formula  symmetry  functional  result
triclinic NbZnLaBaO<sub>6</sub>  P1  DFT-r2SCAN  bulk modulus 146 GPa
Li2AgBiCl6  R3  LDA (VWN)  calculated smallest direct gap 3.061 eV